{"compound": "wurtzite-phase Al0.75Sc0.25N (0001) layer between two grounded N-terminated ZrN (111) contacts", "system": "8 cation layers thick, ordered alloy with zigzag minority-cation chains, rock-salt ZrN strained to match the film, single domain", "method": "RPBE on r2SCAN+rVV10 geometries", "remark": "not checked against measurements; an electrode reconstructed; an interface reacted", "E_z in the film (+z along the out-of-plane polarization) [MV/cm]": -3.0}
{"compound": "tetragonal PbTiO3(001) thin film (space group P4mm) with platinum (001) top and bottom electrodes shorted together", "system": "17 cation layers, PbO-terminated, -2% biaxial strain, fcc Pt strained to match the film, abrupt interfaces, single domain", "method": "TASK on r2SCAN+rVV10 geometries", "remark": "not checked against measurements", "E_z in the film (+z along the out-of-plane polarization) [MV/cm]": -2.4}
{"compound": "a shorted capacitor of wurtzite Al0.67Sc0.33N (0001) between C-ended TiC(111) electrodes", "system": "8 cation planes thick, ordered alloy with zigzag chains of the rarer cation, rock-salt TiC strained to fit the film, single domain", "method": "r2SCAN+rVV10", "remark": "not checked against measurements; the electrode is strained by up to 7.1%; an electrode reconstructed; an interface reacted; a band edge is near the Fermi level in r2SCAN+rVV10, so carriers may spill into the film", "E_z in the film (+z along the out-of-plane polarization) [MV/cm]": -8.7}
{"compound": "MFM capacitor at 0 V (ferroelectric: Pca21 Hf0.5Zr0.5O2 (001), both electrodes: W (001))", "system": "monodomain ferroelectric 8 cation layers thick, bcc W strained to be commensurate with it, ordered cation sublattice, sharp interfaces, zero of polarization at cubic fluorite", "method": "TASK on r2SCAN+rVV10 geometries", "remark": "not checked against measurements; the electrode is strained by up to 5.2%", "E_z in the film (+z along the out-of-plane polarization) [MV/cm]": 1.4}